{"compound": "reaction Zr(CH3O)(MeCp)2* → Zr(CH3O)(MeCp)* + (MeCp)* on Al-terminated D023-ZrAl3(110)", "method": "optB88-vdW//rev-vdW-DF2", "remark": "the same calculation in rev-vdW-DF2 missed its lab check; the barrier may be far too high, as the path may not begin at the reactant's lowest pose; no saddle was found on the path", "maximum energy along the proposed reaction path, relative to the adsorbed reactant [eV]": 0.71}
{"compound": "SiHBr₂_ads → SiHBr_ads + Br_ads on silicon-terminated tetragonal WSi₂(112)", "method": "r2SCAN+rVV10//rev-vdW-DF2", "remark": "the same calculation in rev-vdW-DF2 missed its lab check; no saddle, as the path falls straight to the products", "maximum energy along the proposed reaction path, relative to the adsorbed reactant [eV]": 0.11}
{"compound": "the reaction N2O* → N2* + O* on Rh(111) precovered with 1.9 (EtCp) per nm²", "system": "1.57 nm² cell", "method": "r2SCAN+rVV10//rev-vdW-DF2", "remark": "the same calculation in rev-vdW-DF2 missed its lab check on clean surfaces' barriers; no saddle was found on the path; the slab's lower magnetic state isn't used", "maximum energy along the proposed reaction path, relative to the adsorbed reactant [eV]": 0.00, "peak energy of the proposed pathway relative to the adsorbed products at infinite separation [eV]": 2.34, "energy of the highest point on the proposed path relative to the gas-phase reactant [eV]": -1.06}
{"compound": "ScBr₃* → ScBr₂* + Br* on H-precovered Al/Sc-terminated Al₃Sc(111) (10.3 H/nm²)", "system": "1.16 nm² cell", "method": "RPBE//rev-vdW-DF2", "remark": "the barrier may be too high, as the path starts above the reactants' lowest state; no saddle was found on the path", "maximum energy along the proposed reaction path, relative to the adsorbed reactant [eV]": 1.00, "energy of the highest point on the proposed path relative to the gas-phase reactant [eV]": -0.33, "coverage-induced shift of the proposed path's energy maximum (vs. clean surface, gas-phase reference) [eV]": 0.89}
{"compound": "the reaction CO* → C* + O* on Mo(321) precovered with 9.0 CO per nm²", "system": "1.11 nm² cell", "method": "RPBE//rev-vdW-DF2", "remark": "the surface itself rearranges; the layer rearranges into a lower form than its reference; the layer has a lower arrangement that the search missed; counts from the reactant's rearranged layer; the search may have missed a lower arrangement of the layer; no saddle was found on the path", "maximum energy along the proposed reaction path, relative to the adsorbed reactant [eV]": 0.00}
{"compound": "Ta(CH₃)(NH₃)Cl₂* dissociation into Ta(CH₃)Cl₂* + NH₃* on the nitrogen-terminated (101̄1) surface of ε-TaN", "method": "RPBE//rev-vdW-DF2", "remark": "no saddle was found on the path", "maximum energy along the proposed reaction path, relative to the adsorbed reactant [eV]": 0.56}
{"compound": "reaction Al(CH₃)₂Cl* → Al(CH₃)Cl* + CH₃* on Al-terminated Al₃Ti(110) precovered with 3.6 N(CH₃)₂ per nm²", "system": "1.4 nm² cell", "method": "r2SCAN+rVV10//rev-vdW-DF2", "remark": "the same calculation in rev-vdW-DF2 missed its lab check on clean surfaces' barriers; an adsorbed state may be short-lived; the layer rearranges into a higher form than its reference, and a lower one may exist; no saddle, as the path falls straight to the products", "maximum energy along the proposed reaction path, relative to the adsorbed reactant [eV]": 0.12}
{"compound": "SiH₃Cl* scission to SiH₃* + Cl* over Ni-terminated δ-phase Ni₂Si (100) (lattice axes b < a < c) carrying 5.7 preadsorbed CO per nm²", "system": "1.05 nm² cell", "method": "optB88-vdW//rev-vdW-DF2", "remark": "the same calculation in rev-vdW-DF2 missed its lab check on clean surfaces' barriers; the layer rearranges into a higher form than its reference, and a lower one may exist; it may split as it lands; the barrier may be too high, as the path starts above the reactants' lowest state; no saddle was found on the path", "maximum energy along the proposed reaction path, relative to the adsorbed reactant [eV]": 0.88}